Task: estimate the PBEsol result for TaTiCo₃Cu in R3m, no. 160 (+0.8% uniaxial strain along [0001]).
Answer: volume 12.3 Å³ per atom

Task: estimate the GFN1-xTB (tight binding) result for B4P3As in Amm2.
Answer: longitudinal speed of sound in a polycrystal 9.719 km/s, transverse speed of sound in a polycrystal 6.109 km/s and elastic Debye temperature 868.5 K